{"compound": "triclinic GaBe8Zn3Te12", "space_group": "P1, #1", "method": "r²SCAN, without spin-orbit coupling, at 300 K", "electron density-of-states effective mass [mₑ]": 3.10, "hole density-of-states effective mass [mₑ]": 4.27}
{"compound": "tetragonal PbBaTeIF", "space_group": "P4/nmm, #129", "method": "optB86b-vdW", "mass density [g/cm^3]": 6.44, "formation energy ΔE_cp relative to the most competing phases [meV atom⁻¹]": 36}
{"compound": "orthorhombic vanadium monoxide (VO)", "space_group": "Cmcm, #63", "method": "r²SCAN+U", "largest atom-resolved magnetic moment [μ_B]": 2.15, "μ_0M_s [T]": 0.00, "magnetic energy difference ΔE = E_other − E_FM (lowest-energy other order) [meV per magnetic atom]": -423}
{"compound": "monoclinic AuNa2KO2", "space_group": "C2/c, #15", "method": "r²SCAN", "formation energy from the elements [eV/atom]": -1.2}
{"compound": "Mg2Ta3Mo2Si2N10", "space_group": "R3m", "method": "r²SCAN", "remark": "the magnetic order is undecided", "largest atom-resolved magnetic moment [μ_B]": 0.11, "μ_0M_s [T]": 0.04, "absolute DOS spin polarization at E_F [%]": 55}
{"compound": "orthorhombic Al2FeTb", "space_group": "Cmcm, #63", "method": "r²SCAN", "remark": "4f moments left out", "largest atom-resolved magnetic moment [μ_B]": 2.37, "μ_0M_s [T]": 0.34, "absolute DOS spin polarization at E_F [%]": 36, "magnetic energy difference ΔE = E_other − E_FM (lowest-energy other order) [meV per magnetic atom]": 13}
{"compound": "orthorhombic Pd3Ni2Fe", "space_group": "Cmmm, #65", "system": "H interstitial defect (H_i)", "method": "r²SCAN", "Δμ_tot of the cell upon incorporation of a single H atom [μ_B]": -0.36, "decrease in total magnetic moment on adding one H atom [μ_B]": 0.36}
{"compound": "monoclinic Ti2Bi2NaKO8", "space_group": "P2_1, #4", "method": "r²SCAN+rVV10", "cell volume per atom [Å^3/atom]": 14}
{"compound": "double perovskite TiNiLa2O6 (010) surface", "method": "r²SCAN", "surface energy γ [J/m^2]": 1.3}
{"compound": "hexagonal AgAc2PO2", "space_group": "P6_3/mmc, #194", "system": "elements: metals", "method": "r²SCAN", "remark": "another defect is cheaper", "E_form of the lowest-energy stoichiometric antisite pair [eV]": 6.29}
{"compound": "hexagonal yttrium scandate (YScO3)", "space_group": "P6_3cm, #185", "method": "r²SCAN", "cell volume per atom [Å^3/atom]": 13}
{"compound": "Hf3Si2N6", "space_group": "R-3m", "system": "(0001) surface", "method": "r²SCAN", "remark": "on (0001), O nearest to Si, H to N, at a higher saddle than the lowest, with the bond at 1.10 Å", "DFT-r2SCAN transition-state energy for bond cleavage in H2O [eV]": -0.11}